Computed values

the transition state for the gas-phase abstraction reaction IrH(PF3)4 + Cl → Ir(PF3)4 + HCl (doublet pathway) was studied in ωB97X-D3(BJ), where its magnitude of the imaginary frequency equals 599 cm-1, its Ir-Cl distance (additional bond between the two reactants) equals 3.04 Å, its Ir-Cl Mayer bond order (additional bond between the two reactants) equals 0.24, its total Hirshfeld charge on the first reactant's atoms equals 0.22 e and its net spin population on the first reactant's atoms equals 0.55.